Crystal, Method, Minimum bond length from adsorbed-species oxygen to surface ruthenium [Å], d_max(C-H) within the adsorbate [Å], d(C–O) in the adsorbate [Å], d(O–H) in the adsorbate [Å]
CH3OH_ads on ruthenium (10-11), rev-vdW-DF2, 2.23, 1.10, 1.45, 0.98